MoP (space group P-6m2), (11-20) surface, 6.4 Å film | DFT-PBE | density of states within about 0.2 eV of the Fermi level: 0.753 states/eV per atom
LiCo₂GaO₄(010) (space group C2/m), 5.7 Å film | DFT-PBEsol | density of states within about 0.2 eV of the Fermi level: 0.767 states/eV per atom
Ni₃Al₄(001) (space group C2/m), 13.6 Å film | DFT (LDA) | density of states within about 0.2 eV of the Fermi level: 0.526 states/eV per atom
FeCoNi₂ (space group Pmmm) | DFT (LDA) | density of states within about 0.2 eV of the Fermi level: 1.004 states/eV per atom | mean Fermi velocity: 2.636 10⁵ m/s | spin polarisation near the Fermi level: -60.15 % | largest spin moment on one atom: 2.448 μB
orthorhombic PtSi(010), 3.6 Å film | AM05 | density of states within about 0.2 eV of the Fermi level: 0.584 states/eV per atom
eta-TiNi₃(0001), 10.3 Å film | DFT-r2SCAN (remark: doubtful) | density of states within about 0.2 eV of the Fermi level: 0.517 states/eV per atom
TiMoCoAu (space group P4mm) | DFT-PBE | density of states within about 0.2 eV of the Fermi level: 1.019 states/eV per atom | mean Fermi velocity: 2.637 10⁵ m/s
NiFe(112̄0) (space group R3̄m), 6.2 Å film | DFT-PBEsol | density of states within about 0.2 eV of the Fermi level: 1.038 states/eV per atom | spin polarisation near the Fermi level: -67.67 % | largest spin moment on one atom: 2.915 μB
CaCu₂Si₂(100) (space group I4/mmm), 6.1 Å film | DFT (LDA) | density of states within about 0.2 eV of the Fermi level: 0.363 states/eV per atom
CrMo3C2N2 (space group P-3m1), (11-20) surface, 4.2 Å film | DFT (LDA) | density of states within about 0.2 eV of the Fermi level: 0.749 states/eV per atom | spin polarisation near the Fermi level: 3.29 % | largest spin moment on one atom: 0.552 μB
HfVS4 (space group P2/m) | PBE+D3(BJ) | density of states within about 0.2 eV of the Fermi level: 0.460 states/eV per atom | spin polarisation near the Fermi level: 86.97 % | largest spin moment on one atom: 1.020 μB
Al, (111)-oriented film, about 12 Å thick | DFT-r2SCAN | density of states within about 0.2 eV of the Fermi level: 0.473 states/eV per atom
HfNiSi₄(112̄0) (space group R3̄m), 3.7 Å film | DFT-PBEsol | density of states within about 0.2 eV of the Fermi level: 0.509 states/eV per atom
Hf2SiSn (space group P21/m) | DFT-PBEsol | density of states within about 0.2 eV of the Fermi level: 0.386 states/eV per atom
KTiS₂(112̄0) (space group R3̄m), 5.5 Å film | DFT-PBEsol | density of states within about 0.2 eV of the Fermi level: 0.486 states/eV per atom | spin polarisation near the Fermi level: 9.37 % | largest spin moment on one atom: 0.288 μB
Hf₂CN(010) (space group Pmmn), 9.1 Å film | DFT-PBEsol | density of states within about 0.2 eV of the Fermi level: 0.147 states/eV per atom